Relaxed structures from a DFT study of Se on S's site in free-standing monolayer SnS (puckered)

They can include metastable forms and reference structures, such as a clean host or a free molecule. Learned potentials proposed many of the starting structures, and made any amorphous part.

A slab (S49SeSn50, charge +2), relaxed in r2SCAN+rVV10:
100
Lattice="19.7938 0 0 0 21.7673 0 0 0 19" pbc="T T F"
Sn 11.866 12.994 7.719
Sn 15.873 12.991 7.733
Sn 11.878 17.348 7.674
Sn 15.841 17.35 7.684
Sn 0.024 17.39 7.749
Sn 7.904 17.372 7.715
Sn 11.872 0.043 7.769
Sn 15.846 0.052 7.803
Sn 11.952 8.692 7.836
Sn 0.075 13.028 7.79
Sn 3.96 13.047 7.81
Sn 7.852 13.028 7.766
Sn 3.967 17.368 7.762
Sn 7.894 21.763 7.805
Sn 3.963 0.03 7.943
Sn 15.853 4.345 7.894
Sn 11.872 4.352 7.881
Sn 15.783 8.685 7.855
Sn 8.096 8.893 7.935
Sn 0.028 21.735 7.85
Sn 7.938 4.542 8.019
Sn 3.955 8.637 8.041
Sn 19.638 8.877 7.965
Sn 19.786 4.53 8.075
S 13.855 15.528 8.055
S 9.898 15.646 8.132
S 9.865 20.052 8.148
S 9.779 11.147 8.195
S 17.948 11.146 8.22
S 13.871 11.329 8.201
S 1.98 15.635 8.215
S 5.949 15.616 8.194
S 17.829 15.658 8.155
S 17.836 20.037 8.183
S 13.86 20.081 8.155
S 13.857 2.623 8.3
S 9.844 2.677 8.335
S 2.008 11.296 8.317
S 5.912 11.299 8.299
S 2.028 20.014 8.282
S 5.914 20.028 8.255
S 17.872 2.673 8.396
S 13.863 6.943 8.352
S 17.802 7.037 8.399
S 9.93 7.051 8.369
S 2.189 2.973 8.513
S 5.754 2.979 8.472
S 5.679 6.648 8.544
S 2.238 6.645 8.568
Sn 3.971 4.712 8.921
S 11.822 13.421 10.236
S 15.898 13.43 10.25
S 11.898 17.806 10.203
S 15.792 17.787 10.213
S 7.883 0.45 10.339
S 11.853 0.4 10.323
S 3.965 13.503 10.345
S 7.943 13.488 10.287
S 19.783 13.496 10.312
S 3.989 17.764 10.306
S 7.943 17.799 10.256
S 19.782 17.811 10.295
S 15.83 0.41 10.358
S 11.88 4.79 10.428
S 15.824 4.797 10.44
S 11.912 9.225 10.361
S 15.812 9.218 10.379
Se 0.043 0.395 10.514
S 3.993 0.45 10.506
S 0.072 9.112 10.482
S 7.859 9.119 10.453
S 3.966 9.183 10.542
S 7.993 4.897 10.586
S 19.735 4.886 10.639
Sn 13.86 15.17 10.604
Sn 5.954 15.244 10.747
Sn 9.888 15.245 10.685
Sn 17.833 15.251 10.705
Sn 9.921 19.54 10.679
Sn 17.778 19.523 10.713
Sn 13.851 19.567 10.68
Sn 9.906 2.146 10.843
Sn 13.832 2.109 10.827
Sn 9.922 10.916 10.781
Sn 17.802 10.906 10.803
Sn 13.86 10.97 10.786
Sn 1.982 15.242 10.763
Sn 1.994 19.493 10.806
Sn 5.96 19.504 10.776
Sn 17.722 2.204 10.913
Sn 13.847 6.508 10.893
Sn 10.004 6.59 10.929
Sn 1.998 10.961 10.875
Sn 5.939 10.965 10.858
Sn 5.978 2.138 10.972
Sn 2.061 2.188 11.033
Sn 17.714 6.585 10.958
Sn 6.111 6.684 11.147
Sn 1.835 6.675 11.173
S 3.981 4.889 11.326

A slab (S49SeSn50, charge +2), relaxed in r2SCAN+rVV10:
100
Lattice="19.7938 0 0 0 21.7673 0 0 0 19" pbc="T T F"
S 1.966 2.664 7.734
Sn 4.092 4.465 7.861
Sn 19.627 4.466 7.856
Sn 8.005 4.388 8.036
Sn 15.725 4.371 8.03
Sn 3.965 21.713 8.041
Sn 11.862 4.297 8.074
Sn 7.923 8.713 8.149
Sn 15.809 8.714 8.143
Sn 0.003 8.758 8.085
Sn 3.94 8.761 8.09
Sn 11.867 8.777 8.139
Sn 7.915 21.715 8.137
Sn 19.784 21.702 8.09
Sn 3.955 13.057 8.19
Sn 7.895 13.068 8.236
Sn 15.846 13.066 8.244
Sn 19.781 13.057 8.192
Sn 3.966 17.329 8.189
Sn 19.782 17.34 8.204
Sn 11.868 21.69 8.167
Sn 15.82 21.742 8.166
Sn 11.87 12.981 8.32
Sn 7.934 17.359 8.269
Sn 11.874 17.395 8.283
Sn 15.808 17.365 8.284
S 5.995 2.697 8.4
S 17.74 2.687 8.443
S 1.974 6.983 8.437
S 9.887 2.587 8.546
S 5.861 6.917 8.501
S 17.865 6.922 8.483
S 1.985 20.01 8.544
S 13.836 2.585 8.553
S 9.916 7.032 8.571
S 13.817 7.027 8.564
S 1.969 11.313 8.601
S 5.945 11.314 8.635
S 17.795 11.306 8.637
S 5.886 20.021 8.641
S 17.843 20.023 8.647
S 9.833 11.24 8.68
S 13.907 11.247 8.683
S 1.971 15.609 8.654
S 5.953 15.613 8.679
S 9.918 15.631 8.733
S 13.828 15.627 8.74
S 17.794 15.632 8.696
S 9.874 19.979 8.653
S 13.869 19.994 8.667
Sn 1.998 2.536 10.143
S 0.225 4.499 10.449
S 3.795 0.773 10.537
S 3.682 4.459 10.478
S 7.857 0.475 10.646
S 11.864 4.766 10.607
S 7.94 4.873 10.59
S 15.784 4.875 10.578
S 0.016 9.107 10.642
S 3.929 9.122 10.644
S 11.857 0.429 10.695
S 15.864 0.498 10.681
S 7.788 8.974 10.732
S 15.946 8.969 10.725
S 11.873 9.15 10.719
S 3.952 13.437 10.741
S 19.785 13.438 10.743
S 0.021 17.829 10.738
S 3.948 17.799 10.719
Se 0.176 0.723 10.751
S 7.913 13.458 10.789
S 15.835 13.457 10.797
S 7.883 17.846 10.805
S 11.869 17.878 10.815
S 15.854 17.851 10.823
Sn 1.949 6.472 10.948
S 11.868 13.346 10.868
Sn 5.956 2.336 10.968
Sn 17.7 2.414 11.022
Sn 6.112 6.72 11.019
Sn 17.646 6.693 11.002
Sn 9.872 2.161 11.095
Sn 13.828 2.166 11.106
Sn 9.956 6.52 11.103
Sn 13.769 6.529 11.095
Sn 1.969 10.864 11.137
Sn 1.999 19.56 11.099
Sn 9.872 10.82 11.2
Sn 13.877 10.811 11.202
Sn 17.87 10.842 11.159
Sn 5.863 10.858 11.16
Sn 1.974 15.177 11.196
Sn 5.918 15.186 11.221
Sn 17.825 15.183 11.233
Sn 5.913 19.553 11.17
Sn 9.881 19.607 11.204
Sn 13.85 19.61 11.216
Sn 17.829 19.557 11.173
Sn 9.889 15.161 11.26
Sn 13.852 15.156 11.266

A slab (S49SeSn50), relaxed in r2SCAN+rVV10:
100
Lattice="19.7938 0 0 0 21.7673 0 0 0 19" pbc="T T F"
Sn 3.956 0.001 8.036
Sn 15.838 0.002 8.042
Sn 0 4.339 8.039
Sn 3.961 4.342 8
Sn 7.919 4.35 7.993
Sn 15.833 4.346 8.001
Sn 11.875 4.351 7.992
Sn 0.001 8.699 7.994
Sn 3.958 8.702 7.989
Sn 7.918 8.705 7.974
Sn 11.876 8.705 7.976
Sn 15.838 8.701 7.99
Sn 11.879 13.05 7.976
Sn 0 13.057 7.993
Sn 3.956 13.055 7.987
Sn 7.917 13.052 7.975
Sn 15.838 13.055 7.988
Sn -0.001 17.417 8.02
Sn 3.964 17.397 7.99
Sn 7.918 17.403 7.987
Sn 11.877 17.404 7.988
Sn 15.83 17.403 7.997
Sn 7.914 21.76 8.001
Sn 11.878 21.762 8.002
Sn 0.002 21.743 8.064
S 5.944 2.618 8.444
S 9.898 2.615 8.429
S 13.852 2.617 8.443
S 1.979 6.967 8.431
S 5.94 6.973 8.417
S 9.897 6.975 8.413
S 13.855 6.973 8.418
S 17.819 6.965 8.431
S 1.978 11.322 8.422
S 5.934 11.322 8.41
S 9.898 11.319 8.405
S 13.862 11.32 8.412
S 17.817 11.322 8.423
S 1.976 15.677 8.431
S 5.947 15.662 8.414
S 9.898 15.671 8.412
S 13.85 15.666 8.416
S 17.817 15.679 8.434
S 5.937 20.028 8.441
S 9.898 20.027 8.428
S 13.858 20.031 8.444
S 1.988 2.614 8.484
S 17.808 2.617 8.485
S 1.993 20.016 8.472
S 17.804 20.017 8.474
S 7.927 0.434 10.532
S 11.869 0.435 10.533
S 3.973 4.817 10.523
S 7.925 4.806 10.518
S 11.87 4.806 10.518
S 15.821 4.816 10.526
S 0.001 9.146 10.524
S 3.961 9.149 10.518
S 15.836 9.147 10.519
S 7.918 9.153 10.504
S 11.877 9.152 10.505
S 0.001 13.496 10.524
S 3.961 13.496 10.517
S 7.921 13.489 10.506
S 11.874 13.488 10.505
S 15.834 13.495 10.519
S 3.986 17.815 10.521
S 7.925 17.839 10.519
S 11.871 17.84 10.519
S 15.811 17.82 10.528
S 3.984 0.448 10.566
S 15.813 0.452 10.572
S 0.003 4.801 10.563
S 0.002 17.84 10.557
Se 0.002 0.401 10.721
Sn 9.896 6.543 10.946
Sn 5.941 10.884 10.942
Sn 9.897 10.886 10.936
Sn 13.854 10.883 10.942
Sn 5.943 15.226 10.947
Sn 9.898 15.221 10.943
Sn 13.852 15.225 10.948
Sn 2.065 2.243 11.024
Sn 5.961 2.172 10.975
Sn 9.896 2.176 10.96
Sn 13.83 2.177 10.974
Sn 17.73 2.247 11.026
Sn 1.985 6.545 10.963
Sn 5.952 6.545 10.95
Sn 13.841 6.545 10.95
Sn 17.809 6.543 10.963
Sn 1.981 10.881 10.952
Sn 17.814 10.88 10.952
Sn 1.982 15.225 10.96
Sn 17.813 15.225 10.962
Sn 2.004 19.542 10.998
Sn 5.946 19.565 10.965
Sn 9.897 19.578 10.956
Sn 13.846 19.567 10.968
Sn 17.795 19.55 11

A slab (S49SeSn50, charge +1, net moment 1 μB), relaxed in r2SCAN+rVV10:
100
Lattice="19.7938 0 0 0 21.7673 0 0 0 19" pbc="T T F"
Sn 3.959 0.003 8.025
Sn 15.838 0.002 8.034
Sn 0 4.338 8.044
Sn 3.96 4.343 8.006
Sn 7.92 4.349 7.993
Sn 11.877 4.348 7.993
Sn 15.836 4.343 8.007
Sn 0.001 8.69 7.978
Sn 3.957 8.692 7.972
Sn 7.918 8.697 7.957
Sn 11.878 8.698 7.958
Sn 15.839 8.692 7.972
Sn 0 13.057 7.99
Sn 3.956 13.054 7.984
Sn 7.917 13.053 7.972
Sn 11.879 13.052 7.973
Sn 15.839 13.056 7.984
Sn -0.001 17.413 8.011
Sn 3.965 17.395 7.985
Sn 7.919 17.399 7.98
Sn 11.876 17.398 7.979
Sn 15.831 17.401 7.99
Sn 0.002 21.74 8.046
Sn 7.917 21.761 7.993
Sn 11.878 21.762 7.995
S 9.899 2.62 8.438
S 1.979 6.963 8.433
S 5.94 6.969 8.416
S 9.898 6.974 8.41
S 13.855 6.97 8.416
S 17.818 6.962 8.433
S 1.977 11.327 8.421
S 5.934 11.327 8.409
S 9.898 11.325 8.403
S 13.862 11.326 8.41
S 17.817 11.327 8.421
S 1.976 15.68 8.439
S 5.946 15.664 8.422
S 9.898 15.671 8.42
S 13.852 15.667 8.422
S 17.818 15.682 8.441
S 5.938 20.034 8.436
S 9.898 20.031 8.425
S 13.859 20.034 8.439
S 1.986 2.618 8.493
S 5.944 2.623 8.451
S 13.854 2.621 8.453
S 17.809 2.62 8.499
S 1.994 20.021 8.465
S 17.804 20.02 8.469
S 7.927 0.435 10.528
S 11.868 0.434 10.53
S 3.973 4.82 10.531
S 7.926 4.811 10.521
S 11.87 4.812 10.521
S 15.822 4.822 10.533
S 0 9.147 10.511
S 3.961 9.15 10.504
S 15.836 9.149 10.505
S 7.919 9.154 10.49
S 11.877 9.154 10.491
S 0.001 13.496 10.524
S 3.961 13.495 10.517
S 7.921 13.488 10.505
S 11.875 13.488 10.506
S 15.835 13.496 10.518
S 3.985 17.826 10.518
S 7.924 17.846 10.514
S 11.871 17.844 10.514
S 15.812 17.827 10.523
S 3.985 0.448 10.561
S 15.813 0.447 10.569
S 0.002 4.808 10.569
S 0.003 17.849 10.551
Se 0.002 0.399 10.706
Sn 9.897 6.544 10.948
Sn 5.942 10.879 10.942
Sn 9.897 10.882 10.937
Sn 13.854 10.879 10.943
Sn 2.065 2.234 11.036
Sn 5.963 2.168 10.986
Sn 9.897 2.171 10.972
Sn 13.83 2.167 10.988
Sn 17.729 2.235 11.043
Sn 1.986 6.546 10.97
Sn 5.954 6.547 10.953
Sn 13.841 6.548 10.952
Sn 17.81 6.547 10.97
Sn 1.982 10.876 10.953
Sn 17.814 10.876 10.953
Sn 1.983 15.22 10.971
Sn 5.943 15.221 10.959
Sn 9.898 15.216 10.954
Sn 13.853 15.222 10.958
Sn 17.813 15.221 10.972
Sn 2.002 19.547 10.994
Sn 5.949 19.569 10.963
Sn 9.898 19.577 10.956
Sn 13.846 19.567 10.966
Sn 17.796 19.552 10.999

A slab (S49SeSn50), relaxed in HSE06:
100
Lattice="19.8228 0 0 0 22.1929 0 0 0 19" pbc="T T F"
Sn 3.964 4.412 8.038
Sn 7.93 4.417 8.023
Sn 11.894 4.416 8.023
Sn 15.859 4.412 8.039
Sn 0 8.847 8.021
Sn 15.863 8.85 8.015
Sn 3.96 8.85 8.013
Sn 7.929 8.857 7.998
Sn 11.895 8.857 7.999
Sn 0 13.296 8.017
Sn 3.96 13.294 8.008
Sn 7.928 13.29 7.995
Sn 11.896 13.289 7.996
Sn 15.863 13.294 8.009
Sn -0.001 17.745 8.049
Sn 3.968 17.728 8.024
Sn 7.93 17.728 8.013
Sn 11.894 17.728 8.014
Sn 15.854 17.73 8.026
Sn 7.928 22.17 8.033
Sn 11.895 22.17 8.035
Sn 0 4.407 8.077
Sn 0 22.155 8.105
Sn 3.964 22.18 8.068
Sn 15.859 22.18 8.071
S 5.952 2.684 8.428
S 9.912 2.682 8.415
S 13.872 2.684 8.43
S 1.98 7.114 8.416
S 5.947 7.123 8.397
S 9.912 7.127 8.392
S 13.876 7.122 8.398
S 17.844 7.113 8.417
S 1.979 11.559 8.399
S 5.941 11.559 8.385
S 9.912 11.555 8.379
S 13.883 11.558 8.387
S 17.843 11.558 8.4
S 1.978 16.004 8.413
S 5.952 15.988 8.392
S 9.912 15.994 8.39
S 13.871 15.989 8.393
S 17.844 16.004 8.414
S 5.946 20.439 8.426
S 9.912 20.435 8.412
S 13.877 20.439 8.428
S 1.989 2.68 8.472
S 17.835 2.68 8.474
S 1.995 20.427 8.455
S 17.829 20.427 8.457
S 7.935 4.917 10.539
S 11.887 4.917 10.54
S 0 9.342 10.54
S 3.966 9.344 10.532
S 7.929 9.348 10.517
S 11.894 9.347 10.518
S 15.858 9.343 10.533
S 0 13.774 10.539
S 3.966 13.774 10.53
S 7.932 13.766 10.516
S 11.891 13.766 10.517
S 15.857 13.774 10.531
S 3.988 18.184 10.547
S 7.935 18.202 10.537
S 11.888 18.201 10.537
S 15.834 18.183 10.549
S 3.994 0.473 10.591
S 7.939 0.459 10.555
S 11.883 0.459 10.556
S 15.83 0.473 10.593
S 0.001 4.913 10.59
S 3.978 4.925 10.552
S 15.846 4.925 10.554
S 0 18.21 10.578
Se 0.001 0.418 10.76
Sn 9.911 2.201 10.936
Sn 1.989 6.655 10.941
Sn 5.961 6.66 10.922
Sn 9.911 6.655 10.916
Sn 13.862 6.659 10.923
Sn 17.835 6.655 10.942
Sn 1.984 11.078 10.92
Sn 5.949 11.082 10.908
Sn 9.912 11.083 10.902
Sn 13.874 11.081 10.909
Sn 17.84 11.078 10.921
Sn 1.985 15.506 10.931
Sn 5.951 15.507 10.914
Sn 9.912 15.499 10.91
Sn 13.872 15.507 10.915
Sn 17.838 15.505 10.932
Sn 5.955 19.93 10.941
Sn 9.911 19.939 10.93
Sn 13.867 19.93 10.942
Sn 5.974 2.201 10.951
Sn 13.848 2.201 10.952
Sn 2.071 2.264 11.003
Sn 17.753 2.265 11.005
Sn 2.001 19.919 10.972
Sn 17.821 19.918 10.974

A slab (S49SeSn50, charge -1, net moment 1 μB), relaxed in r2SCAN+rVV10:
100
Lattice="19.7938 0 0 0 21.7673 0 0 0 19" pbc="T T F"
Sn -0.001 4.329 8.048
Sn 3.958 4.333 8.003
Sn 7.915 4.339 7.993
Sn 11.878 4.339 7.995
Sn 15.837 4.33 8
Sn 0.001 8.69 7.992
Sn 3.957 8.69 7.979
Sn 7.915 8.698 7.965
Sn 11.879 8.698 7.966
Sn 15.839 8.689 7.977
Sn 7.913 13.048 7.964
Sn 11.878 13.049 7.965
Sn 0.001 13.054 7.987
Sn 3.957 13.05 7.974
Sn 15.839 13.05 7.972
Sn 0 17.418 8.02
Sn 3.963 17.399 7.989
Sn 7.914 17.405 7.986
Sn 11.876 17.404 7.986
Sn 15.831 17.398 7.988
Sn 3.954 21.764 8.041
Sn 7.912 21.757 8.008
Sn 11.879 21.757 8.009
Sn 15.84 21.759 8.038
Sn 0 21.736 8.07
S 5.941 2.607 8.437
S 9.897 2.612 8.431
S 13.853 2.607 8.437
S 1.978 6.963 8.428
S 5.938 6.963 8.402
S 9.898 6.974 8.403
S 13.856 6.965 8.403
S 17.818 6.961 8.426
S 1.978 11.323 8.412
S 5.932 11.316 8.392
S 9.896 11.319 8.392
S 13.862 11.319 8.391
S 17.817 11.322 8.409
S 1.976 15.682 8.429
S 5.943 15.661 8.401
S 9.895 15.677 8.405
S 13.85 15.662 8.401
S 17.819 15.681 8.425
S 5.933 20.025 8.437
S 9.896 20.028 8.431
S 13.859 20.025 8.437
S 1.984 2.611 8.489
S 17.809 2.608 8.489
S 1.991 20.017 8.48
S 17.802 20.013 8.475
S 7.926 0.432 10.545
S 11.868 0.43 10.546
S 3.971 4.816 10.531
S 7.925 4.805 10.523
S 11.871 4.802 10.524
S 15.822 4.816 10.527
S 0 9.142 10.527
S 7.918 9.15 10.498
S 11.877 9.149 10.5
S 3.96 9.15 10.511
S 15.834 9.152 10.509
S 0.001 13.488 10.526
S 3.96 13.495 10.51
S 7.921 13.485 10.499
S 11.872 13.483 10.5
S 15.835 13.496 10.508
S 3.982 17.817 10.528
S 7.922 17.837 10.525
S 11.87 17.833 10.525
S 15.811 17.816 10.526
S 15.811 0.447 10.575
S 3.981 0.45 10.579
S 0 4.797 10.577
S -0.001 17.833 10.567
Se 0 0.388 10.738
Sn 5.952 6.544 10.942
Sn 9.899 6.537 10.942
Sn 13.842 6.543 10.943
Sn 1.978 10.877 10.947
Sn 5.941 10.881 10.929
Sn 9.899 10.88 10.929
Sn 13.853 10.883 10.929
Sn 17.816 10.879 10.944
Sn 5.941 15.221 10.938
Sn 9.897 15.211 10.939
Sn 13.851 15.221 10.937
Sn 2.06 2.234 11.036
Sn 5.961 2.171 10.976
Sn 9.898 2.167 10.968
Sn 13.832 2.17 10.976
Sn 17.732 2.233 11.035
Sn 1.981 6.539 10.968
Sn 17.811 6.539 10.965
Sn 1.98 15.217 10.961
Sn 17.814 15.219 10.958
Sn 1.996 19.537 11.012
Sn 17.797 19.539 11.008
Sn 5.945 19.56 10.967
Sn 9.898 19.566 10.963
Sn 13.847 19.558 10.967

A slab (S49SeSn50, charge -1, net moment 1 μB), relaxed in r2SCAN+rVV10:
100
Lattice="19.7938 0 0 0 21.7673 0 0 0 19" pbc="T T F"
Sn 3.982 4.341 8.027
Sn 15.813 4.343 8.029
Sn 7.933 4.366 8.036
Sn 11.864 4.368 8.036
Sn 0.001 8.684 7.981
Sn 3.979 8.694 7.984
Sn 7.934 8.722 7.989
Sn 11.863 8.723 7.989
Sn 15.817 8.696 7.984
Sn 0.001 13.056 7.971
Sn 3.979 13.059 7.972
Sn 7.932 13.076 7.978
Sn 11.864 13.078 7.978
Sn 15.816 13.061 7.973
Sn 0.001 17.425 8.024
Sn 3.989 17.413 8.005
Sn 7.934 17.435 8.015
Sn 11.863 17.435 8.015
Sn 15.808 17.414 8.004
Sn 3.981 0.009 8.069
Sn 7.933 0.021 8.054
Sn 11.865 0.02 8.054
Sn 15.815 0.008 8.07
Sn 0 4.329 8.06
Sn 0 21.743 8.089
S 1.982 6.958 8.415
S 5.947 6.957 8.414
S 9.898 6.954 8.42
S 13.849 6.957 8.415
S 17.813 6.959 8.416
S 1.982 11.324 8.385
S 5.941 11.311 8.389
S 9.898 11.3 8.393
S 13.854 11.312 8.389
S 17.814 11.324 8.384
S 1.982 15.686 8.411
S 5.956 15.658 8.407
S 9.898 15.659 8.414
S 13.841 15.657 8.407
S 17.814 15.687 8.411
S 1.991 2.61 8.492
S 5.951 2.603 8.466
S 9.898 2.598 8.466
S 13.846 2.603 8.467
S 17.803 2.609 8.493
S 1.998 20.02 8.476
S 5.948 20.024 8.461
S 9.899 20.014 8.461
S 13.849 20.022 8.462
S 17.797 20.018 8.477
S 3.964 4.811 10.549
S 15.831 4.813 10.55
S 0.002 9.134 10.506
S 3.952 9.145 10.507
S 15.843 9.147 10.507
S 7.912 9.157 10.511
S 11.883 9.158 10.512
S 0.001 13.476 10.5
S 3.954 13.483 10.5
S 7.917 13.483 10.504
S 11.878 13.484 10.505
S 15.843 13.484 10.501
S 3.98 17.8 10.536
S 7.919 17.831 10.545
S 11.877 17.831 10.546
S 15.816 17.799 10.536
S 3.977 0.435 10.6
S 7.923 0.435 10.583
S 11.873 0.435 10.583
S 15.818 0.435 10.601
S 0.001 4.789 10.582
S 7.918 4.813 10.556
S 11.878 4.814 10.557
S 0.001 17.819 10.562
Se 0 0.374 10.75
Sn 1.97 6.574 10.949
Sn 5.929 6.563 10.949
Sn 17.825 6.573 10.95
Sn 1.967 10.911 10.913
Sn 5.919 10.897 10.92
Sn 9.897 10.887 10.926
Sn 13.876 10.898 10.92
Sn 17.83 10.91 10.912
Sn 1.97 15.243 10.932
Sn 5.92 15.229 10.933
Sn 9.897 15.207 10.941
Sn 13.875 15.23 10.934
Sn 17.828 15.244 10.932
Sn 5.94 2.18 10.997
Sn 9.898 2.167 10.995
Sn 13.855 2.179 10.997
Sn 2.053 2.264 11.029
Sn 17.743 2.262 11.029
Sn 9.897 6.543 10.956
Sn 13.865 6.564 10.95
Sn 1.988 19.568 10.997
Sn 5.924 19.564 10.98
Sn 9.898 19.556 10.983
Sn 13.873 19.561 10.982
Sn 17.811 19.567 10.997

A slab (S49SeSn50, charge -2), relaxed in r2SCAN+rVV10:
100
Lattice="19.7938 0 0 0 21.7673 0 0 0 19" pbc="T T F"
Sn 7.925 13.031 7.457
Sn 11.874 13.027 7.458
Sn 3.974 13.059 7.542
Sn 15.831 13.055 7.529
Sn 11.841 17.347 7.469
Sn 7.909 17.397 7.535
Sn 0.004 13.089 7.585
Sn 15.807 17.426 7.581
Sn 7.934 8.616 7.694
Sn 11.884 8.618 7.713
Sn 4.008 8.688 7.695
Sn 3.944 17.487 7.661
Sn 19.785 17.517 7.729
Sn 15.854 8.647 7.754
Sn 0.027 8.697 7.771
S 9.853 15.573 7.839
Sn 11.869 0.031 7.858
Sn 7.892 0.076 7.889
S 9.881 11.289 7.923
S 13.809 15.609 7.864
S 5.91 15.695 7.933
Sn 7.846 4.31 8.042
Sn 11.965 4.297 8.038
S 1.98 11.346 8.023
S 5.931 11.311 7.975
S 13.881 11.298 7.965
S 17.828 11.347 8.029
S 1.985 15.726 8.031
S 17.824 15.714 7.995
Sn 15.803 21.664 7.954
Sn 3.909 0.061 8.124
Sn 0.006 4.2 8.095
S 13.756 19.941 8.091
S 9.874 20.094 8.133
Sn 3.787 4.235 8.229
Sn 15.953 4.277 8.176
S 5.94 6.932 8.245
S 9.913 6.888 8.235
S 5.95 20.067 8.176
Sn 19.742 21.764 8.206
S 13.876 6.943 8.286
S 2.025 7.044 8.295
S 17.852 6.986 8.344
S 17.765 19.897 8.31
S 9.908 2.634 8.426
S 1.959 20.015 8.389
S 13.963 2.581 8.546
S 5.848 2.594 8.579
S 17.879 2.607 8.861
S 1.817 2.587 9.051
S 3.983 13.528 10.049
S 7.906 13.505 9.958
S 11.854 13.481 9.952
S 15.811 13.546 10.028
S 7.94 17.721 10.043
S 11.794 17.663 9.979
S -0.001 13.551 10.097
S 15.691 17.648 10.09
S 7.944 9.247 10.159
S 3.998 9.293 10.183
S 11.865 9.268 10.174
S 15.837 9.273 10.23
S 4.023 17.773 10.193
S 0.013 9.316 10.251
S 19.788 17.722 10.28
S 11.871 0.337 10.416
S 7.953 0.362 10.449
Sn 9.905 15.267 10.396
Sn 13.832 15.32 10.427
S 7.924 4.867 10.527
S 11.9 4.853 10.527
S 0.084 5.189 10.509
Sn 5.998 11.026 10.527
Sn 9.901 11.036 10.483
Sn 13.824 11.041 10.518
Sn 1.994 15.271 10.545
Sn 5.972 15.277 10.47
Sn 17.781 15.305 10.522
S 15.664 21.725 10.472
S 4.087 0.107 10.641
S 3.977 5.01 10.638
S 15.85 4.982 10.637
Sn 2.021 11.049 10.569
Sn 17.808 11.054 10.574
Sn 9.898 19.376 10.599
Sn 13.874 19.493 10.633
Sn 5.897 19.607 10.703
Sn 9.912 6.597 10.792
Sn 5.988 6.687 10.81
Sn 13.834 6.657 10.846
Sn 9.929 2.07 10.91
Sn 17.751 6.816 10.895
Sn 2.095 6.873 10.863
Sn 1.983 19.439 10.876
Sn 17.797 19.514 10.869
Se 19.647 21.68 10.869
Sn 13.986 1.872 11.004
Sn 5.874 1.94 11.054
Sn 18.124 2.161 11.389
Sn 1.187 2.938 11.543

A slab (S49SeSn50, charge +2), relaxed in HSE06:
100
Lattice="19.8228 0 0 0 22.1929 0 0 0 19" pbc="T T F"
Sn 11.885 13.246 7.736
Sn 15.892 13.246 7.747
Sn 0.025 17.71 7.746
Sn 7.915 17.688 7.711
Sn 11.897 17.656 7.675
Sn 15.862 17.664 7.69
Sn 11.886 0.025 7.779
Sn 15.866 0.034 7.812
Sn 7.864 13.249 7.771
Sn 0.075 13.254 7.793
Sn 3.966 13.282 7.806
Sn 3.973 17.68 7.752
Sn 0.021 22.131 7.838
Sn 7.91 22.156 7.786
Sn 3.97 0.004 7.917
Sn 11.892 4.424 7.892
Sn 15.872 4.415 7.909
Sn 11.984 8.864 7.858
Sn 15.791 8.856 7.873
Sn 8.14 9.095 7.942
Sn 7.955 4.64 8.029
Sn 3.964 8.722 8.038
Sn 19.627 9.087 7.967
S 13.876 15.833 8.027
Sn 19.811 4.617 8.084
S 5.958 15.93 8.141
S 9.91 15.96 8.091
S 17.856 15.977 8.115
S 17.858 20.437 8.146
S 9.882 20.451 8.115
S 13.877 20.489 8.122
S 9.792 11.365 8.164
S 17.976 11.367 8.186
S 13.89 11.587 8.171
S 1.982 15.949 8.162
S 2.031 20.419 8.226
S 5.92 20.432 8.203
S 13.876 2.689 8.27
S 9.856 2.757 8.3
S 13.883 7.099 8.333
S 9.955 7.233 8.333
S 2.014 11.527 8.267
S 5.918 11.525 8.251
S 17.895 2.745 8.363
S 5.752 3.099 8.442
S 17.817 7.221 8.359
S 2.202 3.086 8.492
S 2.272 6.72 8.532
S 5.668 6.734 8.521
Sn 3.978 4.806 8.929
S 11.839 13.702 10.244
S 15.817 18.146 10.209
S 7.948 18.157 10.243
S 11.912 18.159 10.194
S 11.864 0.422 10.325
S 7.886 0.481 10.311
S 15.923 13.712 10.255
S 3.971 13.781 10.33
S 7.948 13.758 10.281
S 19.817 13.769 10.303
S 3.993 18.122 10.288
S 19.817 18.174 10.283
S 15.849 0.428 10.36
S 11.896 4.904 10.431
S 15.85 4.91 10.446
S 11.936 9.435 10.374
S 15.831 9.43 10.389
Se 0.048 0.415 10.498
S 4.002 0.484 10.471
S 0.064 9.316 10.48
S 7.878 9.321 10.456
S 3.971 9.354 10.517
S 8.017 5.025 10.589
S 19.749 5.015 10.639
Sn 13.88 15.449 10.57
Sn 9.894 15.521 10.635
Sn 9.933 19.892 10.633
Sn 13.869 19.924 10.633
Sn 9.936 11.115 10.749
Sn 1.988 15.521 10.703
Sn 5.96 15.522 10.686
Sn 17.866 15.529 10.656
Sn 2 19.859 10.743
Sn 5.964 19.864 10.715
Sn 17.809 19.884 10.666
Sn 13.849 2.13 10.787
Sn 9.914 2.172 10.793
Sn 2.006 11.144 10.816
Sn 5.939 11.146 10.801
Sn 17.829 11.107 10.769
Sn 13.882 11.188 10.752
Sn 5.983 2.166 10.92
Sn 17.748 2.224 10.866
Sn 13.869 6.615 10.863
Sn 10.029 6.72 10.887
Sn 17.73 6.716 10.912
Sn 2.069 2.21 10.986
Sn 1.84 6.782 11.132
Sn 6.121 6.793 11.116
S 3.987 5.013 11.325
